First-principles data

At the r2SCAN on r2SCAN+rVV10 geometries level, a Cl atom (bonded to Hf; one of 4 alike) of intact adsorbed HfCl4 on dimerized Si(100) (2×1) with a monolayer of F, one on each dimer atom (surface coverage 0.85 nm⁻²) (remark: at best metastable, as a reacted form is lower) shows a Cl Bader charge (ground state) of -0.56 e, a q_Bader(Cl) with the core hole (hole charge included) of 0.13 e, a gain in QTAIM electron population of the adsorbate due to the core hole (exaggerates the charge transfer) of 0.09 and a range (max − min) of Cl 2p3/2 shifts over like atoms in the initial-state approximation of 0.35 eV.
According to B3LYP-D4/C-PCM, the first transition state in the aqueous cleavage of the Si-C bond of Si(OH)3-CH2SiH3 (a cluster model of SiC or SiCO) by F⁻ (3 further explicit waters, etchant at 1 mol/L, associative path; at this point: Si-F forms) has a d(Si–C) for the bond to the leaving group of 1.865 angstrom, an imaginary frequency magnitude of 136 cm⁻¹, a Si···F distance for the bond being formed of 2.129 angstrom and an attack angle relative to the bond to the leaving group of 86 deg.